compound	symmetry	system	method	remark	result
wz-Ga₀.₇₅Sc₀.₂₅N with a cation-site Y concentration of 16.7%	-	zero stress, one Ga₂₈Sc₁₂Y₈N₄₈ special quasirandom structure (SQS)	DFT-HSE06	not checked against measurements	static permittivity perpendicular to c (at fixed strain) 11.01; static permittivity along c (at fixed strain) 14.97
InGaZnO₄ quenched into the amorphous state at 3 K ps⁻¹	-	O atom (bonded to 2 Ga and 1 Zn; 3.79 Å from the defect) at an O vacancy holding one H (charge -1; as H on metal; the missing O was bonded to 3 In; nearest metals In at 1.9 Å, In at 1.9 Å, In at 2.0 Å, Zn at 2.9 Å and Ga at 3.5 Å)	HSE06 on r²SCAN geometries	such values missed their lab check; a learned potential made the glass; metals trap two of the electrons, and in HSE06 such forms are almost never as stable as charge +1; includes a lasting rearrangement of the glass	quadrupole coupling C_Q of ¹⁷O 3.24 MHz
AbA BaB stacking configuration of the H-WSTe-on-WSe₂ bilayer (Te-W-S, Te facing WSe₂)	-	stacking order: bottom → top, anions: uppercase, in-plane lattices: strained to match	rev-vdW-DF2	not checked against measurements; sensitive to the choice of valence shells	interlayer spacing between the facing atomic planes 3.317 Å
LaRhIn	P-62m	r2SCAN structure	LAK + Boltzmann transport with a constant mean free path	not checked against measurements	transverse orbital magnetoresistance Δρ/ρ (averaged over three axes, with field times mean free path at 100 T nm) 3.1 %; transverse orbital magnetoresistance Δρ/ρ (averaged over three axes, with field times mean free path at 1000 T nm) 67 %; longitudinal orbital magnetoresistance Δρ/ρ (averaged over three axes, with field times mean free path at 100 T nm) 1.8 %; longitudinal orbital magnetoresistance Δρ/ρ (averaged over three axes, with field times mean free path at 1000 T nm) 31 %
rutile SnO2	P42/mnm	Fe on Sn's site, charge +1, spin 3/2, about D2h symmetry, nucleus: Sn with 6 O at 2.05 to 2.12 Å, 3.69 Å from the atom with the most spin, mean of 4 alike	DFT-HSE06	the ground state is unsure	net spin on the atom (in its Voronoi cell) 0.002 electrons; net s spin on the atom (in its PAW sphere) 0.002 electrons; net p spin on the atom (in its PAW sphere) 0.001 electrons; net d spin on the atom (in its PAW sphere) -0.001 electrons
2H-WSe2 (P63/mmc) with Ta on 2% of the W sites (3.2×10²⁰ cm⁻³)	-	bulk layered crystal, periodic array of neutral dopants, at the undoped r2SCAN+rVV10 lattice, site symmetry -6m2	r²SCAN+rVV10	not checked against measurements	mean nearest-neighbor distance of Ta 2.566 Å; displacement of Ta from the lattice site 0.00 Å; mean nearest-neighbor distance of the replaced atom in the undoped host 2.533 Å
vacancy of oxygen at the 180-degree domain wall on (100) in polar orthorhombic (Pca21) Hf₀.₅Zr₀.₅O₂	-	with the tetragonal pattern reversed and the polar layers in register, cations ordered in planes that alternate along c, charge 0, defect at (0.25, 0.75, 0.25) of the non-polar parent's cell, 3-fold O site, one defect per 51 Å² of wall, wall moving with oxygen crossing the cation plane	r²SCAN+rVV10	not checked against measurements	barrier for the same area of wall without the defect 0.112 eV
wurtzite GaN with Be on 6.25% of the cation sites and compensating vacancies on 2.08% of the N sites	-	zero stress, one Ga₄₅Be₃N₄₇ special quasirandom structure (SQS), single-domain	DFT-HSE06	the same calculation in r2SCAN+rVV10 missed its lab check	piezoelectric constant d33 2.6 pm/V; piezoelectric constant d31 -1.3 pm/V; piezoelectric constant d15 -2.8 pm/V; piezoelectric constant d33,f of a clamped film (along c) 2.00 pm/V
bare Cu(100) substrate	-	ordered monolayer of the thiol C11H24OS (R-SH → RS* + ½ H2, R = 11-hydroxyundecyl), packing density 5.26 molecules/nm², 2 per supercell	BEEF-vdW on rev-vdW-DF2 geometries	this kind of calculation missed its lab check; without the metal adatoms that real thiolates bind; such changes were mostly too negative	change in work function on coating -1.07 eV
GaN(0001) surface with 75% of the surface Ga sites terminated by OH and 25% by H₂O	-	band of the torsion of OH2 bonded to Ga (mixed with the torsion of OH bonded to Ga; the 3rd highest in wavenumber of 3 such; one mode per cell), 1.0 nm² surface cell	r²SCAN+rVV10	the slab has an unscreened polarization field	share of the named motion in the band 62 %
step in which adsorbed CH₂CH and adsorbed O react to give adsorbed C₂H₂ and adsorbed OH on Mo(321)	-	-	rev-vdW-DF2	-	C-H distance in the transition state (breaking bond) 1.35 Å; H-O distance in the transition state (forming bond) 1.34 Å; magnitude of the transition state's imaginary frequency (rigid slab) 1428 cm-1; net Bader charge on the adsorbate in the transition state -1.95 e; zero-point correction to the forward barrier -0.12 eV
the aqueous cleavage of the Ge-O bond of Ge(OGeH3)(OH)2-OGeH3 (a cluster model of GeO2) by F⁻	-	3 further explicit waters, etchant at 1 mol/L, associative path	ωB97M-V/SMD//B3LYP-D4	this method missed its lab check	Gibbs energy barrier at 25 °C (largest rise from the reactants or any minimum reached first) 71.3 kJ/mol; log10 of the Eyring rate per bond in s⁻¹ (25 °C, 1 mol/L of etchant) 0.3; log10 of the second-order Eyring rate constant per bond in L mol⁻¹ s⁻¹ (25 °C, dilute limit) 0.3